Calculated properties

We ran r²SCAN on r²SCAN+rVV10 geometries on a surface N atom (bonded to 2 H and Si, and to Ga of the adsorbate; donating an H bond to N; level with the adsorbate-free surface's top heavy atom) beside the adsorbed product of the step N-GaEt2* + NH3 → N-GaEt(NH2)* + C2H6 (earlier: GaEt3 binds at N-H and loses Et as C2H6) on β-Si3N4(0001) (6.0 NH2/nm², 6.0 NH/nm²) (0.67 nm⁻² coverage) (remark: the product may have lower forms) and found that its Bader atomic charge q(N) in the electronic ground state is -1.61 e and its net Bader charge of the core-ionized nitrogen atom, core-hole charge included is -1.44 e.